Computed values

r2SCAN+DMFT at 600 K, paramagnetic run on Sr2Nb5O9 (space group P4/mmm) finished: DMFT quasiparticle mass enhancement m*/m_b = 1.13, Sommerfeld coefficient γ per formula unit from DMFT = 8.3 mJ/(mol K²), largest unscreened (instantaneous) local moment along one axis within DMFT = 1.53 μ_B, largest dynamically screened local magnetic moment along a single axis in the paramagnetic phase (DMFT) = 0.10 μ_B, band gap of the paramagnetic state from DMFT = 0.0 eV
r2SCAN+DMFT at 600 K, paramagnetic run on Ba2O5Ti2 (space group P4/mmm, no. 123) finished: DMFT quasiparticle mass enhancement m*/m_b = 1.37, Sommerfeld coefficient γ per formula unit from DMFT = 16.5 mJ/(mol K²), instantaneous on-site magnetic moment m_inst (DMFT) = 1.27 μ_B, long-lived local magnetic moment (DMFT) = 0.20 μ_B, band gap of the paramagnetic state from DMFT = 0.0 eV
PBEsol+DMFT at 600 K, paramagnetic run on O8Ru3 (space group Pmna, no. 53) finished: DMFT quasiparticle mass enhancement m*/m_b = 1.22, Sommerfeld coefficient γ per formula unit from DMFT = 18.2 mJ/(mol K²), largest unscreened (instantaneous) local moment along one axis within DMFT = 1.69 μ_B, largest dynamically screened local magnetic moment along a single axis in the paramagnetic phase (DMFT) = 0.32 μ_B, band gap of the paramagnetic state from DMFT = 0.0 eV
PBEsol+DMFT at 600 K, paramagnetic run on N5Ti6 (space group C2/m, no. 12) finished: DMFT quasiparticle mass enhancement m*/m_b = 1.18, Sommerfeld coefficient γ per formula unit from DMFT = 16.8 mJ/(mol K²), instantaneous on-site magnetic moment m_inst (DMFT) = 1.48 μ_B, long-lived local magnetic moment (DMFT) = 0.07 μ_B, band gap of the paramagnetic state from DMFT = 0.0 eV
r2SCAN+DMFT at 600 K, paramagnetic run on LaNb2O6 (space group C2/m, no. 12) finished: DMFT quasiparticle mass enhancement m*/m_b = 1.11, Sommerfeld coefficient γ per formula unit from DMFT = 1.8 mJ/(mol K²), largest unscreened (instantaneous) local moment along one axis within DMFT = 1.39 μ_B, largest dynamically screened local magnetic moment along a single axis in the paramagnetic phase (DMFT) = 0.05 μ_B, band gap of the paramagnetic state from DMFT = 0.0 eV
PBEsol+DMFT at 600 K with a fixed double counting, paramagnetic run on CrMo5S8Tb (space group P1, no. 1), double counting: fixed, kelvin: 600 (remark: 4f moments left out) finished: DMFT quasiparticle mass enhancement m*/m_b = 1.80, Sommerfeld coefficient γ per formula unit from DMFT = 35.6 mJ/(mol K²), long-lived local magnetic moment (DMFT) = 0.90 μ_B, instantaneous on-site magnetic moment m_inst (DMFT) = 2.03 μ_B
PBEsol+DMFT at 600 K, paramagnetic run on Ba3Nb2O7 (space group I4/mmm, no. 139) finished: DMFT quasiparticle mass enhancement m*/m_b = 1.28, Sommerfeld coefficient γ per formula unit from DMFT = 9.6 mJ/(mol K²), largest unscreened (instantaneous) local moment along one axis within DMFT = 1.49 μ_B, largest dynamically screened local magnetic moment along a single axis in the paramagnetic phase (DMFT) = 0.21 μ_B, band gap of the paramagnetic state from DMFT = 0.0 eV